Computed values

Crystal  Space group  System  Theory  Remark  Result
RaSrHf$_{2}$O$_{6}$  Cmcm  -  r²SCAN  -  volume 14 Å3/atom
NiCr$_{2}$Se$_{2}$S$_{2}$  C2/m  -  r²SCAN  -  calculated bandgap 0.5 eV
CsFe$_{2}$P$_{2}$  I4/mmm  -  r2SCAN+rVV10, for the best-conducting or the mean polarisation  -  first plasmon energy E$_{p}$ (best-conducting or mean polarisation) 13.41 eV
ordered PbZr$_{0.5}$Ti$_{0.5}$O$_{3}$  P4mm  -  at 1064 nm, r2SCAN carried to HSE06's gap by Miller's rule  -  largest nonlinear optical coefficient d at 1064 nm with all waves polarised in the same direction 12.23 pm/V; powder SHG coefficient at 1064 nm 10.40 pm/V; phase-matched figure of merit d_eff²/n³ at 1064 nm 0.00 pm²/V²; effective nonlinear optical coefficient at 1064 nm maximized over phase-matching directions 0.00 pm/V
stetindite (cerium(IV) silicate)  -  -  r2SCAN+rVV10  -  mass density 5.10 g/cm^3; energy relative to the most stable decomposition products 22 meV per atom; atomization energy per atom 6.82 eV atom⁻¹
In$_{2}$MoS$_{2}$  P-3m1  -  r2SCAN+rVV10  -  volume 21 Å3/atom
MoGeSi  P4/nmm  -  r²SCAN  -  E$_{f}$ -0.3 eV atom⁻¹
Ti2O3(TeO3)  P21  -  r2SCAN+D4  without LO-TO splitting  maximum zone-center phonon frequency (no LO-TO splitting) 824 1/cm
Ca$_{5}$Pd$_{6}$Ge$_{6}$  Im-3m  -  r²SCAN  -  net spin moment 0.0 Bohr magnetons per atom
SrSiH$_{6}$  R-3m  temperature: 300, doping: 19  a constant relaxation time in r2SCAN with spin-orbit coupling  -  Seebeck coefficient at 300 K and an electron concentration of 10¹⁹ cm⁻³ in the constant relaxation time approximation -178 uV/K; thermopower at 300 K for 10¹⁹ cm⁻³ hole doping within the constant scattering time approximation 539 uV/K
KLiZnO$_{2}$  C2/m  -  r²SCAN  -  E$_{f}$ -1.7 eV atom⁻¹
CsZnF3  P63/mmc  -  r²SCAN  -  volume 18 Å3/atom